a-InGaZnO4 at a low density of 5.53 g/cm³, O atom (bonded to 2 In and 1 Ga; 2.44 Å from the defect) at interstitial H (charge -1; as H on metal; nearest metals In at 1.8 Å, In at 2.0 Å, In at 3.3 Å, Zn at 3.4 Å and Ga at 3.4 Å)
functional: DFT-r2SCAN
remark: not checked against measurements; a learned potential made the glass; usually not the lowest form at this charge; without the cell's charged background, about 0.2 eV higher per unit of positive charge; with the core hole its sign may differ
O 1s binding energy shift in the initial-state approximation, relative to the O mean in the pristine film: -0.44 eV
change in the atom's initial-state O 1s binding energy on introducing the defect: -0.27 eV

wurtzite GaN (P63mc), Sc on Ga's site, with the pure elements as reservoirs
functional: DFT-HSE06
remark: a hybrid suits this metal reservoir poorly; not checked against measurements
defect formation enthalpy with the Fermi energy at midgap: -1.99 eV
lowest-formation-energy charge state at midgap: 0.00 e
formation energy at the VBM for charge state 0: -1.99 eV

H-covered Ge(110), reaction SiH2Cl2(g) + H* → SiH2Cl* + HCl(g) (exchange with a surface group; the two bonds swap partners) at a surface Ge atom, periodic surface cell, 1.36 nm²
functional: HSE06-D3(BJ)//r2SCAN+rVV10
remark: not checked against measurements
energy of adsorption before reaction, with negative values for bound states: -0.37 eV
reaction energy after desorption of the gaseous product, relative to the separated reactants: 0.36 eV
energy of the adsorbed products relative to the separated reactants, before desorption: 0.17 eV
energy required to desorb the gaseous product: 0.19 eV

amorphous HfO2 with 6.7 OH per nm², F atom (bonded to C; one of 2 alike) of intact adsorbed CHF3, coverage 0.84 per nm²
functional: HSE06 ΔSCF on r2SCAN+rVV10 geometries
remark: its lab check passed, but had no case like this; one small patch, and a learned potential made the glass
F 1s XPS binding energy referred to the vacuum level of the surface before adsorption and calibrated to a single measured peak: 693.38 eV